Computed values

compound & symmetry & system & method & result \\
\hline
orthorhombic Pd3Bi & Pmma, No. 51 & - & r²SCAN & partial DOS of Pd 4d states at EF per eV and Pd atom 0.31; partial DOS of Bi 6s states at EF per eV and Bi atom 0.14; partial DOS of Bi 6p states at EF per eV and Bi atom 0.39 \\
LiGd2RuO6 & P21/c & - & r²SCAN & E_above_hull 0.0 meV atom⁻¹; crystal binding energy relative to isolated atoms 5.97 eV atom⁻¹; calculated density 7.47 g/cm^3 \\
triclinic Na2Li2MoO4 & P-1, No. 2 & - & r2SCAN+U & me* 6.70 m0 \\
monoclinic Zr2NiBi & P21/m, No. 11 & - & r²SCAN & minimum zirconium–nickel bond distance d_min 2.65 Å; minimum nickel–bismuth bond distance d_min 2.71 Å \\
tetragonal V4Fe5Zn & P4/mmm, No. 123 & - & r²SCAN & largest spin magnetic moment in an atom-centered sphere 2.53 μB \\
triclinic FeCr2TiO6 & P1, No. 1 & - & r2SCAN+U & average spin moment ms per Fe site including the moments it induces 4 μB \\
rhombohedral Li2CdZnP2 & R3m, No. 160 & - & r²SCAN & heat of formation -0.60 eV atom⁻¹ \\
rhombohedral HfInBi2 & R-3m, No. 166 & - & r2SCAN+rVV10 & unsigned quadrupole coupling constant (QCC) of In 209 MHz; highest In NQR frequency 34.8 MHz; Vzz(Bi) -71.3 ×10²¹ V/m²; bismuth electric field gradient (EFG) asymmetry parameter 0.00; unsigned quadrupole coupling constant (QCC) of Bi 728 MHz; highest Bi NQR frequency 121 MHz \\
K3SbBr6 & P21/c & 121Sb Mössbauer spectrum & r2SCAN+rVV10 & isomer shift (IS) at the Sb site relative to InSb -9.89 mm/s; quadrupole coupling eQV_zz at the Sb site -0.73 mm/s; Vzz(Sb) 1.66 ×10²¹ V/m²; antimony electric field gradient (EFG) asymmetry parameter 0.44 \\
C12H6N18ORb2 & C2/c & - & r2SCAN+rVV10 & hole effective mass along the b axis 9.7 m0 \\
RbTlAgCl3 & P21/m & - & r2SCAN+rVV10 & Vzz(Ag) -3.44 ×10²¹ V/m²; silver electric field gradient (EFG) asymmetry parameter 0.38 \\
orthorhombic Y12Ni5Sn & Immm, No. 71 & - & r²SCAN & small-sphere absorption in water over the 400–700 nm range 17 μm²/μm³; small-sphere absorption in water over the 700–1350 nm range 5.5 μm²/μm³ \\
orthorhombic Sr2MgPd2Zn & Ibam, No. 72 & - & r²SCAN & free-carrier plasma frequency 3.27 eV; rms electron group velocity at EF 5.39 ×10⁵ m/s; product of resistivity and mean free path 27.7 ×10⁻¹⁶ Ω m²; ħω_p,min 2.12 eV; plasma frequency along the direction where it is highest 3.73 eV; resistivity × MFP along the best axis 22.1 ×10⁻¹⁶ Ω m² \\
orthorhombic BaYb2O4 & Pnma, No. 62 & - & r²SCAN & minimum ytterbium–oxygen bond distance d_min 2.21 Å; minimum barium–oxygen bond distance d_min 2.70 Å \\
monoclinic TcBr4 & P2/c, No. 13 & - & r2SCAN+rVV10 shifted to the HSE06 gap & static index of refraction (electronic only) 2.41; ε∞ 5.79; optical constant n at 589 nm 2.75; birefringence Δn at long wavelengths 0.112; birefringence value (Δn) at λ = 589 nm 0.168; energy at which direct absorption first reaches 1 per micrometre 2.27 eV \\
monoclinic HfTi3Rh6 & P21/m, No. 11 & - & r²SCAN & minimum titanium–rhodium bond distance d_min 2.45 Å; minimum hafnium–rhodium bond distance d_min 2.73 Å \\
Pb2Cd3(SeO3)4I2 & P2/c & - & r²SCAN & computed spin-orbit-corrected direct band-gap energy 3.00 eV \\
trigonal CaLa2In3 & P-3m1, No. 164 & - & r²SCAN & partial DOS of Ca 3d states at EF per eV and Ca atom 0.40; partial DOS of La 5d states at EF per eV and La atom 0.74; partial DOS of La 4f states at EF per eV and La atom 0.11; partial DOS of In 5s states at EF per eV and In atom 0.040; partial DOS of In 5p states at EF per eV and In atom 0.37 \\
Zr2TiAu & P42/mmc & - & r²SCAN & maximum ρλ over the transport axes 23.1 ×10⁻¹⁶ Ω m² \\
rhombohedral Li3SrCrN3 & R-3, No. 148 & - & HSE & computed band gap 1.82 eV \\
triclinic C32H36N2O4S2 & P-1, No. 2 & - & r2SCAN+rVV10 & volume per atom 9.1 A^3/atom \\
tetragonal Fe4Co4Ni5 & I4/m, No. 87 & - & r²SCAN & minimum iron–nickel bond distance d_min 2.44 Å; closest Co–Co contact distance 2.45 Å; closest Ni–Ni contact distance 2.46 Å \\
rhombohedral ZnMnTi2O6 & R3, No. 146 & - & r2SCAN+U & n(O 2p) per atom summed over filled states 5.0; normalized first moment of the occupied O 2p projected density of states about the VBM -3.60 eV \\
tetragonal Rb2TlMn2F7 & I4/mmm, No. 139 & - & r2SCAN+U & valence-band separation Ev1 − Ev2 within the VBM spin channel 0.00 eV \\
tetragonal La5Cu4Zn & P4/mmm, No. 123 & - & r²SCAN & n(Zn 3d) per atom summed over filled states 9.9; occupied Zn 3d band center relative to the Fermi level -7.22 eV \\
cubic MgNbNiIr & F-43m, No. 216 & - & r²SCAN & optical dielectric constant (real part, 633 nm) 5.6; ε″(633 nm) 25 \\
LaMg2AuSn & I4mm & - & r²SCAN & small-sphere absorption in water over the 400–700 nm range 19 μm²/μm³; small-sphere absorption in water over the 700–1350 nm range 4.5 μm²/μm³ \\
monoclinic Sr2Ir2In & C2/c, No. 15 & - & r²SCAN & color coordinate L* 74; a* -1; b* (CIELAB color) 2; C* (CIELAB color) 2 \\
monoclinic K2Co3ScF12 & C2/m, No. 12 & - & r2SCAN+U & valence-band separation Ev1 − Ev2 within the VBM spin channel 0.18 eV \\
monoclinic FeV2O4 & C2/c, No. 15 & - & r2SCAN+U & n(Fe 3d) per atom summed over filled states 6.2; normalized first moment of the occupied Fe 3d projected density of states about the VBM -3.86 eV; n(V 3d) per atom summed over filled states 3.1; normalized first moment of the occupied V 3d projected density of states about the VBM -2.63 eV; n(O 2p) per atom summed over filled states 5.1; normalized first moment of the occupied O 2p projected density of states about the VBM -4.86 eV \\
triclinic Y3RhAu & P-1, No. 2 & - & r²SCAN & DOS at the Fermi level (SOC included) 0.69 per eV per atom \\
orthorhombic Ce5ON4 & Immm, No. 71 & - & r²SCAN & minimum cerium–nitrogen bond distance d_min 2.49 Å; minimum cerium–oxygen bond distance d_min 2.54 Å \\